First-principles data

DD-PBE0 on HSE06 geometries gives Mn on Ga's site next to S on N's site in wurtzite GaN in P63mc (charge +1, spin 2, about Cs symmetry, nucleus: Ga with 4 N at 1.94 to 1.96 Å, 3.29 Å from the atom with the most spin, mean of 2 alike) (remark: the isotropic part lacks core polarization) an isotropic ⁶⁹Ga hyperfine coupling a of 18.5 MHz and an axial ⁶⁹Ga hyperfine coupling b (A∥ = a + 2b) of 1.02 MHz.
r2SCAN on HSE06 geometries gives the Ti-Zn pair (Ti_Ga–Zn_Ga) in beta-Ga2O3 (charge +1, spin 1/2, on the Ga site with 4 O at a mean 1.84 Å and the Ga site with 6 O at a mean 2.00 Å, about C1 symmetry, nucleus: Ga with 4 O at 1.82 to 1.87 Å, 3.24 Å from the atom with the most spin) (remark: the isotropic part lacks core polarization; in a test radical the isotropic part was over 25% off the all-electron value) an isotropic ⁶⁹Ga hyperfine coupling a of -31.3 MHz and an axial ⁶⁹Ga hyperfine coupling b (A∥ = a + 2b) of 0.73 MHz.
r2SCAN on HSE06 geometries gives the Si-H pair (Si_Ga–H_i) in zinc-blende GaP (charge +1, spin 1/2, about C3v symmetry, nucleus: Ga with 4 P at 2.34 to 2.37 Å, 6.49 Å from the atom with the most spin, mean of 3 alike) (remark: this charge is never the stable one; the isotropic part lacks core polarization; in a test radical the isotropic part was over 25% off the all-electron value) an isotropic ⁶⁹Ga hyperfine coupling a of 52.2 MHz and an axial ⁶⁹Ga hyperfine coupling b (A∥ = a + 2b) of 3.28 MHz.
PBEsol on HSE06 geometries predicts that the Zn-vacancy pair (Zn_Ga–v_As) in zinc-blende GaAs in F-43m (charge +1, spin 1/2, about Cs symmetry, nucleus: Ga with 3 As at 2.40 to 2.41 Å, 4.24 Å from the atom with the most spin, mean of 2 alike) (remark: this charge is never the stable one; the isotropic part lacks core polarization) has an isotropic ⁶⁹Ga hyperfine coupling a of 20.8 MHz and an axial ⁶⁹Ga hyperfine coupling b (A∥ = a + 2b) of 17.3 MHz.